Crystal; Space group; System; Theory; Result
SnSi2Ge3; #156; Si(Ge) (q = 0) (next to 1 Si and 3 Sn), 24-atom supercell, elemental reference states; DFT-PBEsol; formation energy 0.06 eV
Si3Ge5; P-43m; -; DFT-PBEsol; volume 21.8 Å³ per atom
NaLiTa2O6; #146; -; rSCAN; mean electron effective mass 0.91 electron masses
NbN; -; (11-20) thin film, thickness t ≈ 9 Å; DFT-PBE; work function 4.05 eV